First-principles data

* clean Mo(110) surface, S atom (bonded to 4 Mo of the surface) of reacted SO2 (split into 2 × O (on Mo) and S (on Mo)), adsorbed at a surface density of 0.89 × 10¹⁴ per cm²: PBEsol ΔSCF on r2SCAN+rVV10 geometries (remark: not checked against measurements; other products may be lower) XPS chemical shift of S 2p3/2 vs. S bonded to 2 O in SO2(g) (adsorbate-free surface work function added) -8.07 eV
* hydroxylated rutile SnO2(110), with 4.7 terminal OH and 4.7 bridging OH per nm², S atom (in SH; bonded to H, and to Sn of the surface; accepting 2 H bonds from O, donating an H bond to O) of the adsorbed product of the step OH* + H2S → SH* + H2O, coverage 0.78 per nm²: r2SCAN ΔSCF on r2SCAN+rVV10 geometries (remark: not checked against measurements; the product may have lower forms) XPS chemical shift of S 2p3/2 vs. S bonded to 2 H in H2S(g) -2.84 eV, initial-state term of ΔE_B(S 2p3/2) relative to S attached to 2 H in H2S gas -0.27 eV, final-state relaxation contribution to the S 2p3/2 chemical shift from sulfur bonded to 2 hydrogen atoms in the free H2S molecule -2.57 eV